Computed values

crystal & symmetry & theory & elastic stiffness constant C44 [GPa] & elastic stiffness constant C55 [GPa] & elastic stiffness constant C66 [GPa] \\
\hline
Ca3Au4Zn4 & #71 & DFT-r2SCAN & 17.4 & 18.1 & 42.0 \\